monoclinic ZrO2 in P21/c, Cl on O's site next to F on O's site, charge -1, spin 1/2, on the O site with 3 Zr at a mean 2.09 Å and the O site with 3 Zr at a mean 2.09 Å, about C1 symmetry, nucleus: Zr with 7 O at 2.06 to 2.26 Å, 3.19 Å from the atom with the most spin | HSE06 (remark: hardly checked against measurements for such a metal; this charge is never the stable one; much of the isotropic part may be the PAW potential's error; the isotropic part is numerically unsure by about 3 MHz; the orbital term is left out, and may be large; the isotropic part lacks core polarization) | ⁹¹Zr isotropic hyperfine coupling constant 24.2 MHz
hafnium zirconate in Pc, Ti_Hf–H_i pair, polar orthorhombic phase, Hf and Zr in alternate (001) planes, charge -2, spin 1/2, about C1 symmetry, nucleus: Zr with 7 O at 2.05 to 2.25 Å, 3.42 Å from the atom with the most spin | DD-PBE0 on HSE06 geometries (remark: hardly checked against measurements for such a metal; the isotropic part is numerically unsure by about 3 MHz; the isotropic part lacks core polarization) | ⁹¹Zr isotropic hyperfine coupling constant -3.88 MHz